Calculated properties

r2SCAN run on a P vacancy near the interface of HfO2 on In-terminated InP(001), 2.0 Å into the InP from interface 2, the lower cation-terminated (001) face of InP against HfO2, at a site bonded to 4 In (remark: one site in one model; shallow levels aren't counted; includes a wider rearrangement of the stack) finished: stable charge state at the VBM of InP = 3 e, stable charge q at the InP conduction-band edge Fermi level position = -1 e
HISS run on P on In's site near the interface of Al2O3 on In-terminated InP(001), 8.6 Å into the InP from interface 2, the lower cation-terminated (001) face of InP against Al2O3, at a site bonded to 4 P (remark: one site in one model; shallow levels aren't counted; a stable charge may be missing) finished: stable charge state at the VBM of InP = 1 e, stable charge q at the InP conduction-band edge Fermi level position = 0.00 e